Simulation summary

Within r2SCAN+D3(BJ), LuScTe2BrCl [Pmm2, No. 25] (-3% (001) biaxial strain) (remark: without LO-TO splitting) is found to have a highest zone-center phonon of 289 cm-1. TiSi3C4 [Amm2, No. 38] (+0.75% uniaxial strain parallel to [010]) was studied in GFN1-xTB (tight binding), where its calculated band gap equals 0.96 eV. Within rigid-ion Morse (force field), CaGe4O9 [C2] is found to have a volume of 12.8 Å³/atom. TaWIr6 [P-6m2, No. 187] was studied in PBEsol, where its density of states within about 0.2 eV of the Fermi level equals 0.425 states/eV per atom, its shear modulus (Hill average) equals 215.2 GPa, its Young's modulus (Hill average) equals 541.2 GPa, its elastic constant C11 equals 668.8 GPa, its elastic constant C12 equals 212.1 GPa and its elastic constant C13 equals 215.6 GPa. Within PET-OMat-S (machine-learned potential), stannite Ag2CoSnS4 (remark: not the ground state) is found to have a volume of 22.8 Å³/atom. TaNb3Se2 [P4mm] (+3% biaxial strain in the (001) plane, other dimensions held) was studied in vdW-DF3-opt2, where its density of states within about 0.2 eV of the Fermi level equals 0.579 states/eV per atom, its energy relative to the unstrained cell equals 34.57 meV/atom and its mean in-plane stress, positive in tension equals 9.437 GPa. Within PBEsol, RbK4CuSb2 [R-3m, No. 166] is found to have an elastic constant C13 of 4.89 GPa, an elastic constant C33 of 41.95 GPa, an elastic constant C44 of 1.24 GPa and a Poisson's ratio (Hill average) of 0.358. SnFBr [C2/m, No. 12] (under an applied pressure of 8 GPa) was studied in vdW-DF (remark: without LO-TO splitting), where its highest zone-center phonon equals 284 cm-1. Mg2Cd2ZnTe5 [R3m] (+1.12% shear strain between [0001] and [1-100]) was studied in PBEsol, where its mean distance to the nearest neighbour equals 2.741 Å, its shortest distance from Mg to its first shell of neighbours equals 2.769 Å and its longest distance from Mg to its first shell of neighbours equals 2.797 Å. Hf3Ru2Ni [P4/mmm, No. 123] was studied in r2SCAN, where its formation energy equals -0.68 eV/atom. SrCaPt3Zn [R3m] was studied in r2SCAN, where its density of states within about 0.2 eV of the Fermi level equals 0.279 states/eV per atom. Pt7Te [Fm-3m, No. 225] was studied in HSE06, where its density of states within about 0.2 eV of the Fermi level equals 0.995 states/eV per atom. Within PBEsol, LaYSn2 [Amm2, No. 38] is found to have a Poisson's ratio (Hill average) of 0.283, a longitudinal speed of sound in a polycrystal of 4.082 km/s, a transverse speed of sound in a polycrystal of 2.246 km/s and an elastic Debye temperature of 243.0 K. HgGa4P4Se [R3m, No. 160] (-0.75% (0001) biaxial strain) was studied in PET-MAD-S 1.6 (machine-learned potential), where its volume equals 21.4 Å³/atom. Within r2SCAN, Na2CaCl4 [C2/m, No. 12] is found to have a density of 2.100 g/cm³, a mean distance to the nearest neighbour of 2.708 Å, a lattice constant a of 14.18 Å, a lattice constant b of 4.051 Å, a lattice constant c of 6.979 Å and a β of the conventional cell of 116.0 °. Within r2SCAN, MgHg6Se6Te [R3m, No. 160] is found to have a formation energy of -0.37 eV/atom.